## strontium tetraborate [No. 31], Zn atom occupying a B lattice site (site 2 of 2), sublattice concentration 1/16
hybrid DFT (HSE06) results
energy of substitution: 6.28 eV

## Rb2H2SeO2Cl4 [No. 36], N atom occupying an O lattice site (3-fold site), sublattice concentration 1/8
r2SCAN+D3(BJ)-ATM results
remark: doubtful: it includes the strain energy of another functional's geometry
energy of substitution: 4.87 eV

## MgMo3S4 [No. 2], Ca atom occupying a Mg lattice site, sublattice concentration 1/4
DFT (r2SCAN) results
energy of substitution: -1.32 eV

## tetragonal molybdenum digermanide, Zn atom occupying a Ge lattice site, sublattice concentration 1/18
DFT (PBEsol) results
energy of substitution: 0.54 eV

## tricalcium divanadate [No. 12], Ta atom occupying a vanadium lattice site, sublattice concentration 1/8
DFT (r2SCAN) results
energy of substitution: -0.63 eV

## CdZn3S2Te2 [No. 8], Cu atom occupying a Zn lattice site (site 6 of 6), sublattice concentration 1/12
MACE-MPA-0+D3(BJ) (machine-learned potential) results
energy of substitution: 0.99 eV

## In3Ga3PAs5 [No. 8], Al atom occupying a Ga lattice site (site 2 of 3), sublattice concentration 1/9
SevenNet-0 (machine-learned potential) results
energy of substitution: -0.36 eV

## Au4Cu4Ge [No. 139], In atom occupying an Au lattice site, sublattice concentration 1/12
hybrid DFT (HSE06) results
remark: doubtful
energy of substitution: -0.06 eV

## beryllium telluride [No. 166], Bi atom occupying a Te lattice site, sublattice concentration 1/26
rVV10 results
energy of substitution: 1.93 eV

## VIr3 [No. 221], Sb atom occupying a vanadium lattice site, sublattice concentration 1/8
r2SCAN+D3(BJ)+SOC results
energy of substitution: 2.43 eV

## Ca2Pt4Zn3Sn [No. 115], Al atom occupying a Zn lattice site (5-fold site), sublattice concentration 1/12
hybrid DFT (HSE06) results
remark: doubtful: it includes the strain energy of another functional's geometry
energy of substitution: -1.32 eV

## MnFeCo3Ni3 [No. 47], Cr atom occupying a Mn lattice site, sublattice concentration 1/4
PET-OMat-S (machine-learned potential) results
energy of substitution: 0.13 eV

## In4Ga2AlP7 [R3m], Cd substituting for In (site 3 of 4), 1 in 12
DFT (PBEsol) results
remark: doubtful: it relaxed to a cell whose proportions differ from the given one's by over 8%
energy of substitution: 0.93 eV

## Ru2RhAl3 [No. 123], Ag atom occupying a Rh lattice site, sublattice concentration 1/4
DFT (r2SCAN) results
energy of substitution: 1.76 eV

## PdIn [Pm-3m], Mn substituting for In, 1 in 16
r2SCAN+rVV10 results
remark: doubtful
energy of substitution: -0.04 eV

## half-Heusler HfRhAs, Sc atom occupying a Hf lattice site, sublattice concentration 1/8
DFT (r2SCAN) results
energy of substitution: 0.02 eV

## W2Rh9Ga [No. 123], Si atom occupying a Ga lattice site, sublattice concentration 1/4
hybrid DFT (HSE06) results
remark: doubtful: it includes the strain energy of another functional's geometry
energy of substitution: -0.19 eV

## yttrium tetraboride [No. 127], N atom occupying a B lattice site (site 1 of 3), sublattice concentration 1/32
r2SCAN+rVV10 results
energy of substitution: 2.55 eV

## Ti2AlC MAX phase, vanadium atom occupying an Al lattice site, sublattice concentration 1/8
PET-OMat-S (machine-learned potential) results
energy of substitution: 1.80 eV

## Cd7S6Se [No. 1], Hg atom occupying a Cd lattice site (site 4 of 7), sublattice concentration 1/14
DFT (r2SCAN) results
energy of substitution: 1.21 eV

## Fe15Ni [No. 221], Cr atom occupying a Fe lattice site (site 4 of 4), sublattice concentration 1/30
DFT (PBEsol) results
remark: doubtful
energy of substitution: 0.00 eV

## wurtzite-stannite MgCu2SiS4, W atom occupying a Cu lattice site, sublattice concentration 1/8
r2SCAN+rVV10 results
remark: doubtful: it includes the strain energy of another functional's geometry
energy of substitution: 4.95 eV

## Ti2Co6B [No. 225], Pd atom occupying a Co lattice site, sublattice concentration 1/24
DFT (r2SCAN) results
remark: doubtful
energy of substitution: 0.12 eV

## ordered In0.375Ga0.625As [No. 42], Sn atom occupying an As lattice site (next to 4 Ga), sublattice concentration 1/16
r2SCAN+D3(BJ)-ATM+SOC results
remark: doubtful: it includes the strain energy of another functional's geometry
energy of substitution: 1.59 eV

## Cs3MoO3F3 [No. 146], Nb atom occupying a Mo lattice site, sublattice concentration 1/4
DFT (PBEsol) results
energy of substitution: 0.26 eV

## SrSi2-type barium silicide, Er atom occupying a Ba lattice site, sublattice concentration 1/8
DFT (PBEsol) results
remark: doubtful
energy of substitution: 0.25 eV

## monoclinic indium orthovanadate [No. 12], C atom occupying an O lattice site (site 4 of 5), sublattice concentration 1/16
DFT (PBEsol) results
energy of substitution: 7.60 eV

## Al3B5P5As3 [No. 156], Hg atom occupying an Al lattice site (site 2 of 3), sublattice concentration 1/9
PBEsol+D3(BJ) results
remark: doubtful: it includes the strain energy of another functional's geometry
energy of substitution: 1.25 eV

## fluorite-type PtIn2, Co atom occupying a Pt lattice site, sublattice concentration 1/8
optB88-vdW results
remark: doubtful: it includes the strain energy of another functional's geometry
energy of substitution: 1.63 eV

## Co2AlSi2 [No. 164], Ru atom occupying a Co lattice site, sublattice concentration 1/12
MACE-MPA-0 (machine-learned potential) results
energy of substitution: 0.45 eV

## SrTa2V2O11 [Cm], Nb substituting for V (site 2 of 2), 1 in 4
DFT (PBEsol) results
remark: doubtful: two programs disagree under PBEsol
energy of substitution: -0.44 eV

## orpiment (diarsenic trisulfide), Br atom occupying a S lattice site (site 1 of 3), sublattice concentration 1/24
rSCAN results
remark: doubtful: it includes the strain energy of another functional's geometry
energy of substitution: 0.87 eV